Calculated properties

formula	symmetry	case	theory	remark	result
4H-SiC	P63mc	Cd on Si's site, 4H polytype, charge +1, spin 3/2, on the hexagonal site of Si, about C3v symmetry, nucleus: C with 4 Si at 1.88 to 1.89 Å, 2.88 Å from the atom with the most spin, mean of 3 alike, the lower in isotropic coupling's size of 2 such	PBEsol on HSE06 geometries	-	isotropic ¹³C hyperfine coupling constant 2.43 MHz; dipolar ¹³C hyperfine coupling constant T (A∥ = a_iso + 2T) 1.60 MHz; local spin population from Voronoi analysis 0.048 electrons
carbon	Fd-3m, cubic	sulfur-magnesium pair (SC–MgC), charge -1, spin 1/2, about Cs symmetry, nucleus: C with 4 C at 1.54 to 1.55 Å, 3.07 Å from the atom with the most spin	hybrid DFT (HSE06)	this charge is never the stable one; probably depends on the cell's size	isotropic ¹³C hyperfine coupling constant 35.0 MHz; dipolar ¹³C hyperfine coupling constant T (A∥ = a_iso + 2T) 0.86 MHz; local spin population from Voronoi analysis 0.009 electrons; s contribution to the site's PAW-sphere spin magnetisation 0.004 electrons; p-orbital spin population in the atom's PAW sphere 0.003 electrons